| crystal | symmetry | case | functional | remark | result |
|---|---|---|---|---|---|
| titanium monosulfide (TiS) | - | thin (11-20)-oriented layer, roughly 11 angstroms thick | GGA-PBEsol | - | density of states within about 0.2 eV of the Fermi level 0.819 states/eV per atom |
| tetragonal CeHfN2 | P4/mmm | - | GGA-PBEsol | - | density of states within about 0.2 eV of the Fermi level 0.692 states/eV per atom; mean Fermi velocity 4.111 10⁵ m/s |
| tetragonal BaFe2As2 | I4/mmm | (100) surface, 5.9 Å film | GGA-PBEsol | doubtful | density of states within about 0.2 eV of the Fermi level 1.208 states/eV per atom |
| Au2InGa2 | - | thin (0001)-oriented layer, about 13 Å thick, orientation given in the ordered crystal's axes, with aluminum in place of the outermost gallium | DFT-LDA | - | density of states within about 0.2 eV of the Fermi level 0.370 states/eV per atom |
| trigonal ordered Ta0.5Nb0.5N | P-3m1 | (10-10) surface, 10.0-Å-thick slab | GGA-PBE | - | density of states within about 0.2 eV of the Fermi level 0.375 states/eV per atom |
| cubic Li3Au | Fm-3m | (110) surface, 8.8-Å-thick slab | GGA-PBE | - | density of states within about 0.2 eV of the Fermi level 0.390 states/eV per atom |
| monoclinic PtCu5 | C2/m | - | AM05 | - | density of states within about 0.2 eV of the Fermi level 0.315 states/eV per atom |
| trigonal dimolybdenum carbide (Mo2C) | P-3m1 | - | GGA-PBEsol | - | density of states within about 0.2 eV of the Fermi level 0.489 states/eV per atom; mean Fermi velocity 6.191 10⁵ m/s |
| orthorhombic titanium monosilicide (TiSi) | Cmmm | (010) surface, 8.2-Å-thick slab | GGA-PBEsol | - | density of states within about 0.2 eV of the Fermi level 0.882 states/eV per atom |
| tetragonal BaFe2S4 | I4/m | (100) surface, 10.9-Å-thick slab | DFT-LDA | doubtful | density of states within about 0.2 eV of the Fermi level 0.855 states/eV per atom |
| cubic Pd3Li | Pm-3m | (111) surface, 4.5-Å-thick slab | DFT-LDA | - | density of states within about 0.2 eV of the Fermi level 1.097 states/eV per atom |
| MgO | - | (10-10) film, about 12 Å thick, with Ni for the outermost Mg | GGA-PBE | - | density of states within about 0.2 eV of the Fermi level 0.284 states/eV per atom |
| monoclinic W2MoGe3Si3 | Cm | (010) surface, 7.0-Å-thick slab | GGA-PBEsol | - | density of states within about 0.2 eV of the Fermi level 0.713 states/eV per atom |
| chromium dioxide (CrO2) | - | thin (001)-oriented layer, roughly 7 angstroms thick | GGA-PBEsol | - | density of states within about 0.2 eV of the Fermi level 0.170 states/eV per atom; spin polarisation near the Fermi level 83.49 %; largest spin moment on one atom 2.611 μB |
| FeB-type YNi | Pnma | (001) surface, 5.5-Å-thick slab | GGA-PBE | - | density of states within about 0.2 eV of the Fermi level 0.583 states/eV per atom |
| BYNO (Ba2YNbO6) | - | thin (110)-oriented layer, approx. thickness 9 Å, Te instead of the outermost O | r2SCAN meta-GGA | doubtful | density of states within about 0.2 eV of the Fermi level 0.379 states/eV per atom |
| FeB-type titanium monoboride | - | (001) surface, 9.1-Å-thick slab | GGA-PBE | - | density of states within about 0.2 eV of the Fermi level 0.738 states/eV per atom |
| η-AuSn4 | Ccce | - | GGA-PBEsol | doubtful | density of states within about 0.2 eV of the Fermi level 0.448 states/eV per atom |
| TiTaRu2 | Fm-3m | (110) surface, 6.6 Å film | GGA-PBEsol | doubtful | density of states within about 0.2 eV of the Fermi level 0.769 states/eV per atom |
| L12 PtAu3 | - | - | WC | - | density of states within about 0.2 eV of the Fermi level 0.470 states/eV per atom |
| 2H-tantalum disulfide | - | 2D slab, layer count 3 | DFT-LDA | - | density of states within about 0.2 eV of the Fermi level 0.738 states/eV per atom |
| tetragonal BaMgSi | P4/nmm | (100) surface, 9.2-Å-thick slab | GGA-PBEsol | - | density of states within about 0.2 eV of the Fermi level 0.274 states/eV per atom |
| rock salt tantalum carbide | - | (001) surface, 11.2-Å-thick slab | GGA-PBE | - | density of states within about 0.2 eV of the Fermi level 0.333 states/eV per atom |
| tetragonal Al2Pd3 | I4/mmm | (110) surface, 6.5-Å-thick slab | r2SCAN meta-GGA | doubtful | density of states within about 0.2 eV of the Fermi level 0.491 states/eV per atom |
| Mn2CoNi | P4/mmm | (110) surface, 8.1 Å film | DFT-LDA | - | density of states within about 0.2 eV of the Fermi level 1.223 states/eV per atom; spin polarisation near the Fermi level 37.16 %; largest spin moment on one atom 3.303 μB |
| trigonal TaNb2C3 | P-3m1 | (10-10) surface, 10.9-Å-thick slab | GGA-PBEsol | - | density of states within about 0.2 eV of the Fermi level 0.381 states/eV per atom |
| tetragonal YRu2Si2 | I4/mmm | - | GGA-PBEsol | - | density of states within about 0.2 eV of the Fermi level 0.506 states/eV per atom |
| tetragonal PtPd | I41/amd | (110) surface, 8.4-Å-thick slab | GGA-PBE | - | density of states within about 0.2 eV of the Fermi level 2.139 states/eV per atom |
| cubic platinum disulfide (PtS2) | Pa-3 | (110) surface, 10.3-Å-thick slab | GGA-PBE | - | density of states within about 0.2 eV of the Fermi level 0.577 states/eV per atom |
| rhombohedral strontium subnitride (Sr2N) | R-3m | (11-20) surface, 5.8-Å-thick slab | GGA-PBE | - | density of states within about 0.2 eV of the Fermi level 0.644 states/eV per atom |
| vanadium diboride (VB2) | - | thin (11-20)-oriented layer, roughly 8 angstroms thick | WC | - | density of states within about 0.2 eV of the Fermi level 0.357 states/eV per atom |
| WSiC2 | P63mc | (11-20) surface, 6.2 Å film | GGA-PBE | - | density of states within about 0.2 eV of the Fermi level 0.385 states/eV per atom |